{"compound": "alpha-quartz silicon dioxide", "system": "sulfur–vacancy complex (S(O)–V(Si)), q = 0", "method": "DFT-r2SCAN", "Bader effective charge of an individual O atom at a distance of 1.5 Å from the defect center [e]": -1.38, "Bader effective charge of an individual O atom at a distance of 1.8 Å from the defect center [e]": -1.37, "Bader effective charge of an individual Si atom at a distance of 2.0 Å from the defect center [e]": 3.13, "Bader effective charge of an individual O atom at a distance of 2.0 Å from the defect center [e]": -1.59, "Bader effective charge of an individual O atom at a distance of 2.8 Å from the defect center [e]": -1.60, "Bader effective charge of an individual O atom at a distance of 3.0 Å from the defect center [e]": -1.61}
{"compound": "reaction Ir(PF3)3⁺(g) → Ir(PF3)2(g) + PF3⁺(g)", "method": "ωB97M-V//ωB97X-D3(BJ)", "remark": "not checked against measurements", "dissociation energy at 0 K [eV]": 5.85}